Simulation summary

Calculations on bond scission in CH3CC* to give CH3C* and a carbon adatom on the Ru/Si-terminated (110) facet of RuSi in its CsCl-type phase with optB88-vdW//rev-vdW-DF2 (remark: the same calculation in rev-vdW-DF2 missed its lab check; a much lower path may exist) yield an activation barrier relative to the adsorbed reactant of 1.59 eV.

With rev-vdW-DF2, we obtain for bond scission in adsorbed CCCC to give 2 C2* on Ru(0001) (remark: this method missed its lab check; the barrier may be too low, as DFT didn't follow the whole path) an activation barrier relative to the adsorbed reactant of 1.25 eV.